Computed values

Compound	Space group	System	Method	Result
AgBa2LiP2	#187	(11-20) facet, 11.1 Å film	r2SCAN+D3(BJ)-ATM+SOC	electron affinity 2.45 eV
InTi4C2P	#187	(11-20) facet, 6.2 Å film	DFT-LDA	work function 3.94 eV
Ga2Ag2MgSr	#164	(11-20) facet, 9.0 Å film	PET-OMat-S (machine-learned potential)	surface energy 0.72 J/m²
PdPtTe3Se	-	Vac_Se^× in a sheet, 24-atom cell	r2SCAN meta-GGA	density of states within about 0.4 eV of the Fermi level 0.381 states/eV per atom